DFT results

When Fe2SBr2 in P21/m is calculated with r²SCAN+rVV10, the magnetic moment per atom is 0.00 μB/atom.